Computed values

| Compound | Symmetry | System | Theory | Result |
|---|---|---|---|---|
| BaSr2Y6O12 | P-6, No. 174 | temperature: 300, mass of: Ba, mass: 27.0 | Boltzmann equation in r2SCAN, with Ba's mass set to 27 | mean lattice thermal conductivity at 300 K by the Boltzmann equation in r2SCAN, with one element's mass changed 3.50 W/(m K); lattice thermal conductivity in its best direction at 300 K by the Boltzmann equation in r2SCAN, with one element's mass changed 6.17 W/(m K); lattice thermal conductivity in its worst direction at 300 K by the Boltzmann equation in r2SCAN, with one element's mass changed 2.17 W/(m K); ratio of the best direction's lattice thermal conductivity to the worst's at 300 K by the Boltzmann equation in r2SCAN, with one element's mass changed 2.85; mean lattice thermal conductivity with one isotope of each element at 300 K by the Boltzmann equation in r2SCAN, with one element's mass changed 3.51 W/(m K); mean width of the phonons, as a share of their frequency, at 300 K by the Boltzmann equation in r2SCAN, with one element's mass changed 3.16 % |
| TiNbAl2Ge2 | Amm2, No. 38 | - | DFT (r2SCAN) | net moment 0.0 μB per atom |
| Pb3(BO3)2 | C2/m | - | r2SCAN+rVV10 | calculated band gap 3.1 eV |
| InIrO4 | P2/c | - | DFT (r2SCAN) | energy of formation -1.2 eV per atom |
| MgTc | P4/nmm, No. 129 | - | r2SCAN+rVV10 | net moment 0.0 μB per atom |
| Sr2GeS4 | P21/m | - | DFT (r2SCAN) | energy of formation -1.6 eV per atom |
| BaInGeF(11-20) slab | P3m1, No. 156 | - | DFT (r2SCAN) | surface energy 0.8 J/m² |
| MgCuSb | Pnma | - | hybrid DFT (HSE06) | calculated band gap 0.0 eV |
| CrP2O7 | P-1, No. 2 | - | r2SCAN+U | volume 13 Å³ per atom |
| BiScS3 | R3c, No. 161 | - | r2SCAN+rVV10 | energy of formation -1.3 eV per atom |
| Al4As2O9 | Pbam, No. 55 | - | hybrid DFT (HSE06) | calculated least direct gap 5.30 eV; calculated band gap with spin-orbit coupling 5.23 eV |
| La4Cu | I4/m, No. 87 | - | linear response in PBEsol | electron-phonon coupling λ 1.30 |